r2SCAN meta-GGA run on BaAu4Se3 [Cmcm] finished: N(E) within ~0.4 eV of EF = 0.215 states/eV per atom
HSE06 hybrid DFT run on Sc₂S₃ (scandium(III) sulfide) [Fddd], +1.2% biaxial strain parallel to (001) finished: maximum first-shell bond length around scandium = 2.637 angstrom, strain along the (001) plane normal = -0.577 %